DFT results

With PBEsol ΔSCF on r²SCAN geometries, we obtain for a Hf atom (bonded to 6 O at 2.05 to 2.18 Å and 1 H at 2.21 Å; bonded to the added H; 2.8 Å into the monoclinic HfO2(010) from the electrode's outer plane) at H on O's site (1.8 Å into the monoclinic HfO2(010) from the electrode's outer plane) in a stack of monoclinic HfO2(010) between W(110) electrodes with 5.6 more O per nm² (remark: atoms' shifts narrowly missed their lab check; one small model of the interface; includes a wider rearrangement of the stack; a final state screened by an electron from the metal, up to 1 eV under the poorly screened one; the oxide's binding energies are probably too high) a Hf 4f binding energy relative to gas-phase HfF$_4$ (solid referenced to the Fermi level, gas to the vacuum level) of -9.01 eV.
With LAK ΔSCF on r²SCAN geometries, we obtain for a Hf atom (bonded to 6 O at 2.02 to 2.71 Å and 1 N at 2.14 Å; bonded to the added N; 3.0 Å into the orthorhombic Hf0.5Zr0.5O2 from the electrode's outer plane that the polarization points away from) at N on O's site (1.3 Å outside the electrode's outer plane that the polarization points away from) in a stack of orthorhombic Hf$_{0.5}$Zr$_{0.5}$O$_2$ film between (001)-oriented tungsten electrodes, with 6.0 extra oxygen atoms per square nanometer (remark: atoms' shifts narrowly missed their lab check; one small model of the interface; the stack has a lower, rebuilt form; the oxide's binding energies are probably too high) a Hf 4f binding energy relative to gas-phase HfF$_4$ (solid referenced to the Fermi level, gas to the vacuum level) of -8.81 eV.
With r²SCAN ΔSCF, we obtain for a Hf atom (bonded to 4 O at 2.01 to 2.10 Å, 1 H at 2.29 Å and 1 N at 2.43 Å; bonded to the added H; 2.5 Å into the monoclinic HfO2(001) from the electrode's outer plane) at interstitial H (1.8 Å into the monoclinic HfO2(001) from the electrode's outer plane) in a stack of TaN(001)/m-HfO$_2$(001)/TaN(001) MIM structure (remark: atoms' shifts narrowly missed their lab check; one small model of the interface; the stack has a lower, rebuilt form; a final state screened by an electron from the metal, up to 1 eV under the poorly screened one; the oxide's binding energies are probably too high) a Hf 4f binding energy relative to gas-phase HfF$_4$ (solid referenced to the Fermi level, gas to the vacuum level) of -7.86 eV.